Calculated properties

1. SrCa5Pt3Li3 (space group Cm, #8), at p = 0.5 GPa: r2SCAN+SOC (remark: doubtful: the average over energy may be far from the value at the Fermi level itself, and can even change the other way) DOS within ~0.4 eV of E_F 0.522 states/eV per atom